{"formula": "CoFeZr", "sg": "Imma", "case": "pair: Co Fe", "xc": "PET-OMATPES, in a cluster expansion on structures that the potential relaxed and DFT didn't", "remark": "not scaled to DFT", "antisite fraction at 1000 K (MLIP cluster expansion scaled to DFT) [%]": 50, "E_ord (MLIP-CE, scaled to DFT) [meV per atom]": 8}